DFT results

Ru₂Ni₂Cu₃(112̄0) slab in R3m, film thickness 3.9 Å | HISS | calculated band gap 0.00 eV
eulytite (Bi₄Si₃O₁₂), silver replacing silicon (Ag_Si), site fraction 1/6 | hybrid DFT (HSE06) (remark: doubtful: it includes the strain energy of another functional's geometry) | substitution energy 12.92 eV
Sc₄C₂SbP in P6̄m2, arsenic replacing antimony (As_Sb), site fraction 1/4 | DFT (r2SCAN) | substitution energy -0.07 eV
Sc2IrInO8 in Cmmm, neutral Li interstitial, 24-atom cell, from the pure elements | DFT-PBEsol | formation energy -3.02 eV
Ag₂Al in C2/c | DFT (r2SCAN) | lattice constant a 8.474 Å | lattice constant b 5.016 Å | lattice constant c 5.472 Å | density 8.163 g/cm³ | mean distance to the nearest neighbour 2.793 Å | β of the conventional cell 121.9 ° [measured: Ag2Al (Mg type (hP2), P63/mmc): density 8.12 g/cm³]
ordered NbW₀.₈Mo₀.₂(110) slab in P4/mmm, film thickness 6.8 Å | hybrid DFT (HSE06) (remark: doubtful) | density of states within about 0.2 eV of the Fermi level 0.758 states/eV per atom
AlGa₃Se₄TeS in Pm | DFT-PBEsol | volume 27.7 Å³/atom
MgNi₂Al(110) slab in Fm3̄m, film thickness 4.1 Å | hybrid DFT (HSE06) (remark: doubtful: it includes the strain energy of another functional's geometry) | surface energy 1.32 J/m2
TiSi2O6 in Cc | rigid-ion Morse (force field) (remark: doubtful: it relaxed to a cell whose proportions differ from the given one's by over 8%) | volume 13.6 Å³/atom
Ca8Bi5S in I-4, In substituting for Bi (site 1 of 2), 1 in 10 | vdW-DF3-opt2 (remark: doubtful: it includes the strain energy of another functional's geometry) | substitution energy 1.48 eV
PuSb₂ in Cmce | HSEsol | magnetic moment 1.66 μB/atom
Ba₂IrO₄ in I4/mmm, fluorine replacing oxygen (F_O) (next to 1 Ir), site fraction 1/20 | DFT (r2SCAN) | density of states within about 0.4 eV of the Fermi level 0.408 states/eV per atom
Ca₂Cu₃ZnGe₄ in P4̄m2, neutral calcium-on-copper antisite (Ca_Cu) (4-fold site), relative to the pure elements, supercell of 30 atoms | r2SCAN+D3(BJ) | formation energy 0.82 eV
MgHf₄InN₂ in P6̄m2, neutral hafnium-on-indium antisite (Hf_In), relative to the pure elements, supercell of 32 atoms | SevenNet-l3i5 (machine-learned potential) | formation energy 0.68 eV
VSe₂H in R3m, 2D slab, layer count 3 | HSE06+D3(BJ) | calculated smallest direct gap 2.458 eV
MgSc₂Si₂ in P4/mbm | DFT (r2SCAN) | density of states within about 0.4 eV of the Fermi level 0.353 states/eV per atom
BaMgCuAs₂(100) slab in I4̄m2, film thickness 6.3 Å | DFT (r2SCAN) | work function 3.32 eV
Ga₂Se₂Te in I4₁md, zinc replacing gallium (Zn_Ga), site fraction 1/16 | hybrid DFT (HSE06) (remark: doubtful) | net spin moment of the cell 1 μB
Ti₂Pt₃Pd₃ in P6₃/mmc, neutral palladium-on-titanium antisite (Pd_Ti) (site 1 of 2), supercell size: 48 atoms | r2SCAN+SOC | density of states within about 0.4 eV of the Fermi level 0.487 states/eV per atom
wurtzite-stannite Cu2ZnGeS4 in Pmn21, Ca substituting for Cu, 1 in 8 | DFT-PBEsol | substitution energy -1.57 eV
MgGaAs in C2 | hybrid DFT (HSE06) (remark: doubtful) | calculated smallest direct gap 0.734 eV
ordered Cd₀.₂₅Hg₀.₇₅Te in P4̄m2, gold replacing mercury (Au_Hg) (site 2 of 2), site fraction 1/12 | DFT (r2SCAN) | lattice constant a 4.609 Å | lattice constant c 13.19 Å | mean distance from the doped site to its 4 nearest neighbours 2.722 Å | change in volume per atom -1.211 %
Au₄Ag(110) slab in C2/m, film thickness 6.9 Å | r2SCAN+SOC (remark: doubtful: it includes the strain energy of another functional's geometry) | surface energy 1.18 J/m2
Sc₃S₄ in P1̄, selenium replacing sulfur (Se_S) (4-fold site), site fraction 1/16 | DFT (r2SCAN) | density of states within about 0.4 eV of the Fermi level 0.304 states/eV per atom